crystal & system & method & remark & thermochemical reaction threshold ΔE(0 K) [eV] \\
\hline
gas-phase electron-impact dissociative ionization e + Si$_2$Cl$_6$ → SiCl$_3$⁺ + SiCl$_3$ + 2e & - & r²SCAN-D4//ωB97X-D3(BJ) & not checked against measurements & 10.98 \\
gas-phase dissociative electron attachment e⁻ + SnH2Me2 → SnH2Me⁻ + CH3 & - & r²SCAN-D4//ωB97X-D3(BJ) & not checked against measurements & 1.00 \\
gas-phase dissociative electron attachment e⁻ + MoO2Cl2(OMe2) → MoOCl2(OMe2) + O⁻ & - & r²SCAN-D4//ωB97X-D3(BJ) & not checked against measurements & 4.54 \\
gas-phase ion-pair formation e⁻ + GeH2(py) → GeH2⁻ + pyridine⁺ + e⁻ & py: pyridine & PBE0-D3(BJ)//ωB97X-D3(BJ) & not checked against measurements & 8.90 \\
H⁻ formation from gaseous VH$_4$ by electron-induced ion-pair dissociation, leaving a rearranged VH$_3$⁺ fragment & - & PBE0-D3(BJ)//ωB97X-D3(BJ) & not checked against measurements & 7.83 \\
dissociative ionization of gas-phase CoFCl by electron impact to give CoCl⁺ + F + 2e⁻ & - & PBE0-D3(BJ)//ωB97X-D3(BJ) & not checked against measurements & 13.61 \\
gas-phase dissociative ionization e⁻ + TiMe → Ti⁺ + CH3 + 2 e⁻ & - & ωB97M-V//ωB97X-D3(BJ) & not checked against measurements; unsure, as CCSD(T) disagrees & 8.71 \\
dissociative attachment of a free electron to TeCl(NCO) (gas phase, products Te(NCO)⁻ and Cl) & - & ωB97M-V//ωB97X-D3(BJ) & not checked against measurements & 0.09 \\